First-principles data

| formula | space group | system | functional | remark | net magnetization [μB per atom] |
|---|---|---|---|---|---|
| CaCo$_{3}$ZnAl | P2/m | - | r²SCAN | - | 0.67 |
| MnPd$_{2}$Pb | Fm$\bar{3}$m | - | r²SCAN+SOC | - | 1.12 |
| Ba$_{2}$CuAuO$_{4}$ | P4/mmm | -1% (100) biaxial strain | r²SCAN | - | 0.07 |
| CoMn | Pm$\bar{3}$m | - | LDA | - | 1.99 |
| Sr$_{2}$IrBiO$_{6}$ | P$\bar{1}$ | keeping the Ba$_{2}$IrBiO$_{6}$ lattice | HSEsol | - | 0.20 |
| GdVO$_{4}$ | P4/nbm | uniaxial strain ∥ [110]: -3% | r²SCAN | - | 1.17 |
| Al$_{6}$MoWCo$_{4}$ | I4/mmm | keeping the Ti$_{6}$MoWCo$_{4}$ lattice | PBEsol+SOC | - | 0.17 |
| Co$_{5}$Al$_{4}$Si | P4/mmm | - | PBEsol+SOC | - | 0.11 |
| Rh₄CuCoTi₆ | I4/mmm | - | HISS | doubtful | 0.47 |
| MgTi$_{2}$Cu$_{3}$ | P4/mmm | - | SOGGA | - | 0.20 |
| ZrIrCoAl | F$\bar{4}$3m | +1.2% (001) biaxial strain | WC | - | 0.25 |
| half-Heusler MnCoTe | - | - | LDA+SOC | - | 1.33 |